First-principles data

AlOCl (Pmmn)
functional: r2SCAN+rVV10
vibrational entropy (50 K): 2.4 J/(mol K)

AgIn2PSe2 (I-4m2)
functional: r2SCAN+rVV10
vibrational entropy (50 K): 49.8 J/(mol K)
vibrational entropy (100 K): 105.6 J/(mol K)
vibrational entropy (200 K): 187.8 J/(mol K)
vibrational entropy (298 K): 242.4 J/(mol K)
vibrational entropy (600 K): 343.8 J/(mol K)
vibrational entropy (1000 K): 419.4 J/(mol K)

SnP2O7 (P21/c)
functional: r²SCAN
vibrational entropy (50 K): 10 J/(mol K)

MnSnO4 (I-4m2)
functional: r2SCAN+U
vibrational entropy (50 K): 4.8 J/(mol K)

MgCd4Te5 (I-4m2)
functional: r2SCAN+rVV10
vibrational entropy (50 K): 101 J/(mol K)
vibrational entropy (100 K): 213 J/(mol K)
vibrational entropy (200 K): 363 J/(mol K)
vibrational entropy (298 K): 458 J/(mol K)
vibrational entropy (600 K): 630 J/(mol K)
vibrational entropy (1000 K): 756 J/(mol K)

Pb15TiO17 (Pmm2)
functional: r2SCAN+rVV10
vibrational entropy (50 K): 175 J/(mol K)